Calculated properties

crystal & space group & case & theory & remark & result \\
\hline
Dy2O3 & Ia-3 & Ru on Dy's site, on the 8a site with 6 O neighbours at a mean 2.28 Å, with the pure elements as reservoirs & r²SCAN with HSE06 band edges & the guest's 4f shell is frozen; not checked against measurements & formation energy with the Fermi level at midgap 7.91 eV; favored charge state for the Fermi level at the gap center 1 e \\
ordered Ga$_{0.875}$Al$_{0.125}$As & F$\bar{4}$3m & Ca substitutional on Ga, ordered alloy, 24g, 4 As first neighbours averaging 2.46 Å, elemental-reservoir limit with zero chemical potential offsets & r²SCAN with HSE06 band edges & not checked against measurements & formation energy with the Fermi level at midgap 0.30 eV; favored charge state for the Fermi level at the gap center -1 e \\
cubic La2O3 & Ia-3 & B on O's site, with the pure elements as reservoirs & HSE06 & an unsure finite-size correction; not checked against measurements & formation energy with the Fermi level at midgap 3.00 eV; favored charge state for the Fermi level at the gap center 5 e; formation energy in the +5 charge state with the Fermi level at the valence band maximum -9.36 eV \\
ceria (cerium(IV) oxide) & Fm$\bar{3}$m & Gd substitutional on Ce, atoms exchanged with reservoirs of the pure elements & HSE06 & a hybrid suits this metal reservoir poorly; the guest's 4f shell is frozen; not checked against measurements & formation energy with the Fermi level at midgap 2.05 eV; favored charge state for the Fermi level at the gap center -1 e; formation energy in the +3 charge state with the Fermi level at the valence band maximum 0.37 eV; formation energy in the +2 charge state with the Fermi level at the valence band maximum 0.68 eV; formation energy in the +1 charge state with the Fermi level at the valence band maximum 1.69 eV; formation energy in the -1 charge state with the Fermi level at the valence band maximum 3.87 eV \\
GaAl7N8 & Cm & Ce on Al's site, an ordered alloy, on the 4b site with 4 N neighbours at a mean 1.89 Å, with the pure elements as reservoirs & HSE06 & a hybrid suits this metal reservoir poorly; not checked against measurements & formation energy with the Fermi level at midgap 2.15 eV; favored charge state for the Fermi level at the gap center 0.00 e; formation energy in the +1 charge state with the Fermi level at the valence band maximum -0.41 eV; formation energy in the 0 charge state with the Fermi level at the valence band maximum 2.15 eV \\
alpha-Ga2O3 & R-3c & Rh on Ga's site, with the pure elements as reservoirs & HSE06 & a hybrid suits this metal reservoir poorly; not checked against measurements & formation energy with the Fermi level at midgap 2.70 eV; favored charge state for the Fermi level at the gap center 0.00 e; formation energy in the +3 charge state with the Fermi level at the valence band maximum 0.11 eV; formation energy in the +2 charge state with the Fermi level at the valence band maximum 0.35 eV; formation energy in the +1 charge state with the Fermi level at the valence band maximum 1.07 eV; formation energy in the 0 charge state with the Fermi level at the valence band maximum 2.70 eV \\
ordered In$_{0.25}$Al$_{0.75}$As & P$\bar{4}$3m & Pb substitutional on In, ordered alloy, chemical potentials referenced to the elemental phases & r²SCAN with HSE06 band edges & not checked against measurements & formation energy with the Fermi level at midgap 1.39 eV; favored charge state for the Fermi level at the gap center 1 e \\
lead zirconate titanate 50/50 (Pb$_2$ZrTiO$_6$) & R3m & Er substitutional on Pb, at the 3a Wyckoff position, CN = 9 (O), d$_{avg}$ = 2.77 Å, Δμ$_i$ = 0 for all exchanged species, referenced to the pure elements & HSE06 & the guest's 4f shell is frozen; not checked against measurements & formation energy with the Fermi level at midgap -5.44 eV; favored charge state for the Fermi level at the gap center 1 e; formation energy in the +1 charge state with the Fermi level at the valence band maximum -7.40 eV; formation energy in the 0 charge state with the Fermi level at the valence band maximum -4.25 eV \\
zincblende gallium(III) phosphide & F$\bar{4}$3m & Mn substitutional on Ga, atoms exchanged with reservoirs of the pure elements & rev-vdW-DF2 with HSE06 band edges & not checked against measurements & formation energy with the Fermi level at midgap 0.95 eV; favored charge state for the Fermi level at the gap center -1 e \\
lead zirconium oxide (PbZrO$_3$) & Pbam & Li substitutional on Pb, at the 4g position with 4 O nearest neighbors at 2.50 Å on average, using the elemental phases as reservoirs & rev-vdW-DF2 with HSE06 band edges & not checked against measurements & formation energy with the Fermi level at midgap -1.19 eV; favored charge state for the Fermi level at the gap center -1 e \\
yttrium aluminum nitride (YAl$_3$N$_4$) & Cm & K substitutional on Y, ordered alloy, chemical potentials referenced to the elemental phases & rev-vdW-DF2 with HSE06 band edges & not checked against measurements & formation energy with the Fermi level at midgap 7.16 eV; favored charge state for the Fermi level at the gap center -2 e \\
ordered AlSb$_{0.75}$As$_{0.25}$ & P$\bar{4}$3m & Mn substitutional on Al, ordered alloy, chemical potentials referenced to the elemental phases & rev-vdW-DF2 with HSE06 band edges & not checked against measurements & formation energy with the Fermi level at midgap 1.42 eV; favored charge state for the Fermi level at the gap center -1 e \\
ordered Mg$_{0.5}$Zn$_{0.5}$O & Pmc2$_1$ & Gd substitutional on Zn, ordered alloy, chemical potentials referenced to the elemental phases & rev-vdW-DF2 with HSE06 band edges & the guest's 4f shell is frozen; not checked against measurements & formation energy with the Fermi level at midgap -4.04 eV; favored charge state for the Fermi level at the gap center 1 e \\
ordered ZnSe$_{0.25}$S$_{0.75}$ & P$\bar{4}$3m & Be substitutional on Zn, ordered alloy, chemical potentials referenced to the elemental phases & rev-vdW-DF2 with HSE06 band edges & not checked against measurements & formation energy with the Fermi level at midgap -0.42 eV; favored charge state for the Fermi level at the gap center 0.00 e \\
Aurivillius-phase SBT & Cmc2$_1$ & Be substitutional on Bi, atoms exchanged with reservoirs of the pure elements & HSE06 & not checked against measurements & formation energy with the Fermi level at midgap -1.38 eV; favored charge state for the Fermi level at the gap center -1 e; formation energy in the +3 charge state with the Fermi level at the valence band maximum -4.30 eV; formation energy in the -1 charge state with the Fermi level at the valence band maximum 0.50 eV \\
ordered Ga$_{0.25}$Al$_{0.75}$P & P$\bar{4}$3m & K substitutional on Ga, ordered alloy, chemical potentials referenced to the elemental phases & r²SCAN with HSE06 band edges + a polaron self-interaction correction & not converged with the cell's size; not checked against measurements & formation energy with the Fermi level at midgap 4.05 eV; favored charge state for the Fermi level at the gap center -1 e \\